HgGeS in No. 59 | HSE06 + SOC | undoped carriers of each sign (300 K) 1.6e+20 per cm³ | undoped carriers of each sign (600 K) 1.7e+20 per cm³ | undoped carriers of each sign (900 K) 2e+20 per cm³
Ba2TiSe2S2 in No. 139 | r2SCAN + SOC (remark: The undoped crystal's own electrons and holes change the coefficient by 10 μV/K or more up to 10²⁰ per cm³ at 300 K, up to 10²⁰ at 600 K and up to 10²¹ at 900 K, and the second set's often at heavier doping and lower temperature too. Those values, of which some even have their sign reversed, hang on the gap, and on giving electrons and holes the same relaxation time. r2SCAN can close a real gap. HSE06 gives these bands a gap of 0.36 eV) | undoped carriers of each sign (300 K) 1.7e+19 per cm³ | undoped carriers of each sign (600 K) 4.6e+19 per cm³ | undoped carriers of each sign (900 K) 9.4e+19 per cm³
LuCuSn in No. 186 | HSE06 + SOC | undoped carriers of each sign (300 K) 5.8e+20 per cm³ | undoped carriers of each sign (600 K) 6e+20 per cm³ | undoped carriers of each sign (900 K) 6.3e+20 per cm³
Ag2CdGeS4 in No. 33 | r2SCAN + SOC (remark: The undoped crystal's own electrons and holes change the coefficient by 10 μV/K or more up to 10¹⁸ per cm³ at 900 K, and the second set's often at heavier doping and lower temperature too. Those values hang on the gap, and on giving electrons and holes the same relaxation time. r2SCAN usually makes a gap too narrow. HSE06 gives these bands a gap of 2.00 eV) | undoped carriers of each sign (900 K) 2e+16 per cm³
WMo3S8 in P-6m2 | r2SCAN + SOC (remark: The undoped crystal's own electrons and holes change the coefficient by 10 μV/K or more up to 10¹⁸ per cm³ at 900 K, and the second set's often at heavier doping and lower temperature too. Those values hang on the gap, and on giving electrons and holes the same relaxation time. r2SCAN usually makes a gap too narrow) | undoped carriers of each sign (600 K) 9.3e+15 per cm³ | undoped carriers of each sign (900 K) 4.2e+17 per cm³
TmAuGe in No. 186 | r2SCAN + SOC (remark: The undoped crystal's own electrons and holes change the coefficient by 10 μV/K or more up to 10²⁰ per cm³ at 300 K, up to 10²⁰ at 600 K and up to 10²⁰ at 900 K, and the second set's often at heavier doping and lower temperature too. Those values, of which some even have their sign reversed, hang on the overlap, and on giving electrons and holes the same relaxation time. r2SCAN can close a real gap) | undoped carriers of each sign (300 K) 1.5e+20 per cm³ | undoped carriers of each sign (600 K) 2.1e+20 per cm³ | undoped carriers of each sign (900 K) 2.8e+20 per cm³
Ag2CdGeTe3Se in No. 8 | HSE06 + SOC | undoped carriers of each sign (300 K) 1.4e+14 per cm³ | undoped carriers of each sign (600 K) 6.7e+16 per cm³ | undoped carriers of each sign (900 K) 8.9e+17 per cm³
SiTe2 in No. 14 | r2SCAN + SOC (remark: The undoped crystal's own electrons and holes change the coefficient by 10 μV/K or more up to 10¹⁸ per cm³ at 900 K, and the second set's often at heavier doping and lower temperature too. Those values hang on the gap, and on giving electrons and holes the same relaxation time. r2SCAN usually makes a gap too narrow. HSE06 gives these bands a gap of 1.17 eV) | undoped carriers of each sign (600 K) 1.8e+16 per cm³ | undoped carriers of each sign (900 K) 5.8e+17 per cm³
ThOS in No. 129 | HSE06 + SOC | undoped carriers of each sign (900 K) 3.4e+14 per cm³
Cu3AsSe2S2 in No. 5 | r2SCAN + SOC (remark: The undoped crystal's own electrons and holes change the coefficient by 10 μV/K or more up to 10²¹ per cm³ at 300 K, up to 10²¹ at 600 K and up to 10²¹ at 900 K, and the second set's often at heavier doping and lower temperature too. Those values hang on the overlap, and on giving electrons and holes the same relaxation time. r2SCAN can close a real gap. HSE06 gives these bands a gap of 0.21 eV) | undoped carriers of each sign (300 K) 3e+20 per cm³ | undoped carriers of each sign (600 K) 3.8e+20 per cm³ | undoped carriers of each sign (900 K) 5.2e+20 per cm³
ordered AlSb0.5P0.5 in No. 122 | r2SCAN + SOC | undoped carriers of each sign (900 K) 1.3e+16 per cm³
BaCa2PdO5 in Immm | HSE06 + SOC | undoped carriers of each sign (900 K) 9.1e+16 per cm³
HgAs2 in No. 164 | HSE06 + SOC | undoped carriers of each sign (300 K) 8.1e+16 per cm³ | undoped carriers of each sign (600 K) 3.1e+18 per cm³ | undoped carriers of each sign (900 K) 1.3e+19 per cm³
B6C in No. 166 | r2SCAN + SOC (remark: The undoped crystal's own electrons and holes change the coefficient by 10 μV/K or more up to 10²¹ per cm³ at 300 K, up to 10²¹ at 600 K and up to 10²¹ at 900 K, and the second set's often at heavier doping and lower temperature too. Those values hang on the overlap, and on giving electrons and holes the same relaxation time. r2SCAN can close a real gap) | undoped carriers of each sign (300 K) 3.7e+20 per cm³ | undoped carriers of each sign (600 K) 4.7e+20 per cm³ | undoped carriers of each sign (900 K) 5.9e+20 per cm³
CdP2 in I4122 | r2SCAN + SOC (remark: The undoped crystal's own electrons and holes change the coefficient by 10 μV/K or more up to 10¹⁸ per cm³ at 900 K, and the second set's often at heavier doping and lower temperature too. Those values hang on the gap, and on giving electrons and holes the same relaxation time. r2SCAN usually makes a gap too narrow. HSE06 gives these bands a gap of 1.36 eV) | undoped carriers of each sign (600 K) 3e+15 per cm³ | undoped carriers of each sign (900 K) 1.4e+17 per cm³
Bi3ScSe6 in No. 11 | HSE06 + SOC | undoped carriers of each sign (300 K) 3.5e+14 per cm³ | undoped carriers of each sign (600 K) 2.8e+17 per cm³ | undoped carriers of each sign (900 K) 3.6e+18 per cm³